1. C12H16CdN2S8 (C2/m): r2SCAN+D3(BJ) electron effective mass 1.76 mₑ
2. In2HfCl6 (P-3m1): r2SCAN+rVV10 electron effective mass 0.76 mₑ
3. CO (Pnma): PBEsol+D3(BJ) electron effective mass 1.60 mₑ
4. AgGaTeS (I2_12_12_1): r2SCAN meta-GGA electron effective mass 0.13 mₑ
5. SnTiO3 (R-3c): r2SCAN meta-GGA (remark: doubtful) electron effective mass 0.76 mₑ
6. rock-salt CsF (Fm-3m): DFT (PBEsol) electron effective mass 0.40 mₑ
7. Pb2LiCuS2F2 (P-4m2): DFT (PBEsol) electron effective mass 0.44 mₑ
8. CH4N2S (P2_1/c), at 2 GPa: r2SCAN+D3(BJ) electron effective mass 0.90 mₑ
9. Cd4SnSe5 (I-4), using the Cd4ZnSe5 cell parameters: r2SCAN meta-GGA electron effective mass 0.50 mₑ
10. ordered Hf0.5Ti0.5S2 (C2/m): BEEF-vdW electron effective mass 0.62 mₑ
11. P2S3 (Pnma): MGGAC electron effective mass 0.45 mₑ
12. RbLaSe2 (R-3m): MS2 electron effective mass 0.62 mₑ